Computed values

compound & symmetry & case & theory & remark & defect formation energy [eV] \\
\hline
ordered Mg0.5Cd0.5In2O4 & F-43m & neutral magnesium-on-indium antisite defect, 28-atom supercell, elemental reference states & r²SCAN & doubtful: it includes the strain energy of another functional's geometry & 0.0 \\
HfNb2TiSi4 & R3m & neutral Hf vacancy, 32-atom cell, from the pure elements & LAK & doubtful: it includes the strain energy of another functional's geometry & 3.3 \\
YNbO4 & P21 & neutral Cu interstitial, 24-atom cell, from the pure elements & GGA-PBEsol & doubtful: it includes the strain energy of another functional's geometry & 2.9 \\
ZnSiPAs & R3m & neutral As-on-P antisite, 28-atom cell, from the pure elements & LDA & - & 0.4 \\
Hf4CN3 & R-3m & neutral missing hafnium atom (next to 6 N), 32-atom supercell, elemental reference states & optB88-vdW & doubtful: it includes the strain energy of another functional's geometry & 2.4 \\
KAgGeF6 & F-43m & neutral missing germanium atom, 36-atom supercell, elemental reference states & MACE-MPA-0 (machine-learned potential) & - & 9.6 \\
Au5CuSn6 & R-3 & neutral N interstitial, 24-atom cell, from the pure elements & r2SCAN+SOC & doubtful: it includes the strain energy of another functional's geometry & 1.7 \\
Ce2LaO3 & P-3m1 & neutral O vacancy (next to 6 Ce), 24-atom cell, from the pure elements & GGA-PBEsol & - & 7.0 \\